DFT results

Li2SiSeS2 (Cmc21) by DFT-r2SCAN => formation energy per atom -1.1 eV atom⁻¹
VCr2Ir3 (Cmmm) by DFT-r2SCAN => average QTAIM charge of V 1.28 e, average QTAIM charge of Cr 0.94 e, average QTAIM charge of Ir -1.06 e